Calculated properties

Task: estimate the DFT (PBEsol) result for SnTa2MoS6 (space group P6_322).
Answer: optical permittivity ε_opt 13.97, lowest zone-centre optical mode frequency 36 1/cm, highest zone-centre vibrational frequency including the LO shift 412 1/cm, average Mo BEC -3.20 e and highest principal index of refraction 3.90

Q: What does r2SCAN meta-GGA give for Ba2MgP2 (space group Pnma)?
A: The V/N is 31.2 Å³/atom.

Task: estimate the r2SCAN meta-GGA result for MgTaN2 (space group I4_1/amd).
Answer: volumetric mass density 9.53 g/cc, decomposition energy (negative if stable) 72 meV/atom, cohesive energy 6.10 eV/atom and density of states at the Fermi level 0.20 per eV per atom

Q: What does r2SCAN meta-GGA give for Li2CaO2 (space group P-3m1)?
A: The electronic contribution to the dielectric constant from r2SCAN is 3.13.

Task: estimate the optB86b-vdW result for Ba3Nb3W2O15 (space group P4/m).
Answer: ΔH_f -2.87 eV/atom

Q: What does r2SCAN+rVV10 give for LaTe2S (space group Cmcm)?
A: The largest minus smallest principal plasma frequency is 7.72 eV.

Task: estimate the Boltzmann equation in r2SCAN+rVV10 result for CuZn2GaS4 (space group I-4) (temperature: 300).
Answer: average lattice thermal conductivity at room temperature (r2SCAN+rVV10) 17.5 W/mK, smallest principal value of the lattice thermal conductivity tensor at room temperature from the Boltzmann transport equation with r²SCAN 17.22 W/mK, ratio of maximum to minimum directional lattice thermal conductivity at room temperature from the Boltzmann transport equation with the r2SCAN functional 1.03, mean relative phonon linewidth at room temperature (BTE, r2SCAN) 1.72 % and relative coherence contribution to the lattice thermal conductivity at room temperature (BTE, r2SCAN) 0.85 %

Q: What does r2SCAN+rVV10 give for Ga2Te5 (space group Cmc21)?
A: The lattice thermal conductivity along the most conductive direction at room temperature (BTE, r2SCAN) is 5.87 W/mK.

Task: estimate the r2SCAN+rVV10 result for wurtzite AlSb (temperature: 300).
Answer: lattice thermal conductivity along the most conductive direction at room temperature (BTE, r2SCAN) 46.01 W/mK, mean κ_lat at room temperature with no phonon–isotope scattering (r2SCAN phonon BTE) 46.90 W/mK, four-phonon contribution to the total scattering rate of heat-carrying phonons at room temperature (BTE, r2SCAN) 22.2 %, Λ_50 at room temperature (phonon BTE, r2SCAN) 270.4 nm, κ_lat along the a axis at room temperature from the phonon Boltzmann equation in r2SCAN 46.01 W/mK and κ_lat,b (300 K, BTE, r2SCAN) 46.01 W/mK
In experiments on AlSb (zincblende, F-43m), the thermal conductivity is 0.56 W/(cm K) (300 K).

Task: estimate the r2SCAN+D4 result for the (201) face of (BF3)(CF4)2(SeF4) (space group P1).
Answer: γ_surf 0.07 J m-2

Task: estimate the r2SCAN meta-GGA result for the (111) face of CuAuBe2 (space group Fm-3m).
Answer: work function Φ 4.40 eV

Q: What does Boltzmann equation in r2SCAN+D4 give for W2Si3As3SeS3 (space group P-6) (temperature: 300)?
A: The average κ_L at room temperature (BTE, r2SCAN) is 57.31 W/mK, the mean phonon Γ/ω (r2SCAN+vdW, 300 K) is 0.2 % and the relative coherence contribution to the lattice thermal conductivity at room temperature (BTE, r2SCAN) is 0.40 %.

Task: estimate the r2SCAN+rVV10 result for CsRbPb2 (space group I4_1/acd).
Answer: ΔH_f -0.37 eV/atom

Q: What does r2SCAN meta-GGA give for BeGa2GeN4 (space group P-42m) (temperature: 300)?
A: The lattice thermal conductivity along the most conductive direction at room temperature (BTE, r2SCAN) is 86.65 W/mK, the mean κ_lat at room temperature with no phonon–isotope scattering (r2SCAN phonon BTE) is 96.61 W/mK, the four-phonon contribution to the total scattering rate of heat-carrying phonons at room temperature (BTE, r2SCAN) is 2.2 %, the Λ_50 at room temperature (phonon BTE, r2SCAN) is 178.6 nm, the κ_lat along the a axis at room temperature from the phonon Boltzmann equation in r2SCAN is 79.55 W/mK and the κ_lat,b (300 K, BTE, r2SCAN) is 79.55 W/mK.

Q: What does r2SCANh give for CuTaSe2 (space group P6_3mc)?
A: The calculated VBM–CBM gap is 0.36 eV.

Q: What does r2SCAN+rVV10 give for Na2Ag4PbBr4Cl4 (space group I4/mmm)?
A: The modulus of rigidity (G) is 11 GPa and the tensile modulus is 30 GPa.

Q: What does r2SCAN+rVV10 give for BaIn2SnTe4 (space group P-42_1c)?
A: The net magnetization is 0.00 μB per atom.

Q: What does r2SCAN meta-GGA give for In4AsTe3 (space group Pm-3m)?
A: The modulus of rigidity (G) is 25 GPa and the tensile modulus is 65 GPa.

Q: What does Meep, on r2SCAN with the gap of G0W0 from r2SCAN give for Al2Ti2TaNbO12 (space group Cm) (gap: G0W0, wavelength: 193, period: 100, width: 30, height: 150)?
A: The wire-grid polarizer extinction ratio at 193 nm is 38.0 dB and the wire-grid transmission for the passed polarisation at 193 nm is 25 %.

Q: What does PBEsol, with HSE06's band energies give for Rb2Sn2O3 (space group Pmmn)?
A: The acoustic-phonon share of the inverse hole mobility 1/μ_h (nearest 5%) is 0.00 %, the hole momentum relaxation time is 20 fs, the hole mobility μ_h along the most favorable axis, calculated with full matrix elements is 120 cm2/V·s, the p-type Seebeck coefficient magnitude predicted by that model for 10¹⁸ carriers/cm³ is 320 μV K⁻¹, the hole density-of-states effective mass (HSE06 bands) is 0.30 m_e and the product of the hole mobility and the 3/2 power of the relative DOS effective mass is 19 cm2/V·s.

Task: estimate the r2SCAN meta-GGA result for ScCoAl2 (space group Cmcm) (spin-orbit: if heavy).
Answer: ρ_ph(300 K) along the best-conducting direction (r2SCAN, SOC-corrected where applicable) 22.31 μΩ cm, resistivity anisotropy ρ_max/ρ_min (r2SCAN, with any spin-orbit correction) 1.70, electrical resistivity due to phonon scattering at 77 K in the Ziman approximation, using r2SCAN with any correction for spin-orbit interaction 3.13 μΩ cm, temperature coefficient of the phonon-limited resistivity at room temperature (r2SCAN, with any spin-orbit correction) 0.384 % per K, electron momentum relaxation time at room temperature (Drude model) 11.1 fs and plasma energy ħω_p (r2SCAN) 4.06 eV

Task: estimate the r2SCAN+rVV10 result for PtInSb (space group F-43m).
Answer: modulus of rigidity (G) 27 GPa and tensile modulus 76 GPa

Q: What does r2SCAN meta-GGA give for Li8Mg4Hg3CdP8 (space group P-4)?
A: The volumetric mass density is 4.19 g/cc, the decomposition energy (negative if stable) is 24 meV/atom and the cohesive energy is 2.69 eV/atom.

Task: estimate the r2SCAN meta-GGA result for Sr21La6O26 (space group R3m).
Answer: modulus of rigidity (G) 56 GPa and tensile modulus 139 GPa

Q: What does r2SCAN meta-GGA give for HfNiSi (space group P63/mmc) (no spin)?
A: The V/N is 14.9 Å³/atom.

Task: estimate the r2SCAN+rVV10 result for BPH4 (space group Pmn2_1).
Answer: ΔH_f -0.16 eV/atom

Q: What does r2SCAN meta-GGA give for TaAs (space group P-6m2)?
A: The bulk modulus K is 185 GPa.

Q: What does r2SCAN+rVV10 give for the (001) surface of V2WO8 (space group Cm) (remark: may be polar)?
A: The γ_surf is 0.44 J m-2.

Q: What does r2SCAN meta-GGA give for Mg2NiGa (space group P6_3/mmc) (no spin)?
A: The volumetric mass density is 4.45 g/cc, the cohesive energy is 2.99 eV/atom and the density of states at the Fermi level is 0.293 per eV per atom.

Q: What does r2SCAN meta-GGA give for Pt5Si3 (space group Pbam)?
A: The modulus of rigidity (G) is 35 GPa and the tensile modulus is 99 GPa.

Q: What does r2SCAN meta-GGA give for In3Ir4Sb3Te6 (space group R3) (gap: HSE06, wavelength: 589, thickness: 500)?
A: The calculated Kane parameter E_p for the transition across the lowest direct bandgap is 0.59 eV.

Q: What does r2SCAN meta-GGA give for HfTaB2N (space group R3m)?
A: The bulk modulus K is 297 GPa.